DFT results

Formula  Case  Functional  Remark  Result
W(110) with half a monolayer of O adsorbed at three-fold hollows in a (2×1) pattern  surface W atom (bonded to O and 10 W, and to C of the adsorbate; 1.1 Å below the adsorbate-free surface's top heavy atom) beside the adsorbed product of the step ZnEt2 → ZnEt* + Et*, surface coverage 0.88 nm⁻²  r2SCAN on r2SCAN+rVV10 geometries  the product may have lower forms  Bader charge of W (ground state) 0.63 e; Bader charge of W (with the core hole, counting its charge) 0.07 e
hydroxylated bixbyite In2O3(111), with 3.4 bridging OH per nm²  W atom (in F5W; bonded to 5 F, and to O of the surface) of the adsorbed product of the step O-H* + WF6 → O-WF5* + HF, coverage 0.56 per nm²  r2SCAN on r2SCAN+rVV10 geometries  the product may have lower forms; less sure, as electrons probably drifted into a level that the hole pulls down  Bader charge of W (with the core hole, counting its charge) 3.07 e; adsorbate's gain of Bader electrons with the core hole (which overstates the charge transfer) 0.80